First-principles data

Calculations on a single Mg adatom at a close-packed step of Au(100) with transition-state theory on r²SCAN+rVV10 (remark: this method missed its lab check on barriers) yield a jump rate per path parallel to the step at its foot, 25 °C of 240000 s⁻¹, a jump rate per path parallel to the step at its foot, 100 °C of 7.2e+06 s⁻¹, a jump rate per path parallel to the step at its foot, 250 °C of 3.5e+08 s⁻¹ and a jump rate per path parallel to the step at its foot, 400 °C of 3e+09 s⁻¹.

Calculations on one adsorbed iron atom at a step with a triangular microfacet (B type) on the (0001) surface of hafnium with transition-state theory on RPBE with PBEsol's prefactor (remark: the same calculation in r2SCAN+rVV10 missed its lab check on barriers; the adatom is metastable, as it's lower once it enters or rearranges the surface; functionals disagree on its spin; only a scale, as the barrier is under 3 kT) yield a jump rate per path parallel to the step at its foot, 250 °C of 3.5e+11 s⁻¹ and a jump rate per path parallel to the step at its foot, 400 °C of 5.7e+11 s⁻¹.

Calculations on a single Ti adatom at an A step (with a square microfacet) of Ir(111) with transition-state theory on PBEsol with r²SCAN+rVV10's prefactor (remark: the same calculation in r2SCAN+rVV10 missed its lab check on barriers) yield a jump rate per path parallel to the step at its foot, 25 °C of 2.5 s⁻¹, a jump rate per path parallel to the step at its foot, 100 °C of 720 s⁻¹, a jump rate per path parallel to the step at its foot, 250 °C of 470000 s⁻¹ and a jump rate per path parallel to the step at its foot, 400 °C of 1.7e+07 s⁻¹.

Calculations on one Pt adatom at the A step of Os(0001), the step with a square microfacet with transition-state theory on PBEsol with r²SCAN+rVV10's prefactor (remark: the same calculation in r2SCAN+rVV10 missed its lab check on barriers) yield a jump rate per path parallel to the step at its foot, 25 °C of 3.1e-05 s⁻¹, a jump rate per path parallel to the step at its foot, 100 °C of 0.088 s⁻¹, a jump rate per path parallel to the step at its foot, 250 °C of 750 s⁻¹ and a jump rate per path parallel to the step at its foot, 400 °C of 110000 s⁻¹.

With transition-state theory on PBEsol with r²SCAN+rVV10's prefactor, we obtain for a single Mo adatom at a B step (with a triangular microfacet) of Ag(111) (remark: the same calculation in r2SCAN+rVV10 missed its lab check on barriers; the adatom is metastable, as it's lower once it enters or rearranges the surface) a jump rate per path parallel to the step at its foot, 25 °C of 6.2e+06 s⁻¹, a jump rate per path parallel to the step at its foot, 100 °C of 7.6e+07 s⁻¹, a jump rate per path parallel to the step at its foot, 250 °C of 1.3e+09 s⁻¹ and a jump rate per path parallel to the step at its foot, 400 °C of 6.4e+09 s⁻¹.

Calculations on a single Ir adatom at a close-packed step of Pt(100) with transition-state theory on RPBE with r²SCAN+rVV10's prefactor (remark: the same calculation in r2SCAN+rVV10 missed its lab check on barriers; the adatom is metastable, as it's lower once it enters or rearranges the surface; functionals disagree on its spin) yield a jump rate per path parallel to the step at its foot, 25 °C of 0.0049 s⁻¹, a jump rate per path parallel to the step at its foot, 100 °C of 4.8 s⁻¹, a jump rate per path parallel to the step at its foot, 250 °C of 12000 s⁻¹ and a jump rate per path parallel to the step at its foot, 400 °C of 940000 s⁻¹.

With transition-state theory on RPBE with r²SCAN+rVV10's prefactor, we obtain for one Nb adatom at the A step of Cu(111), the step with a square microfacet (remark: the same calculation in r2SCAN+rVV10 missed its lab check on barriers; the adatom is metastable, as it's lower once it enters or rearranges the surface) a jump rate per path parallel to the step at its foot, 25 °C of 6.2e+07 s⁻¹, a jump rate per path parallel to the step at its foot, 100 °C of 5.2e+08 s⁻¹, a jump rate per path parallel to the step at its foot, 250 °C of 6e+09 s⁻¹ and a jump rate per path parallel to the step at its foot, 400 °C of 2.3e+10 s⁻¹.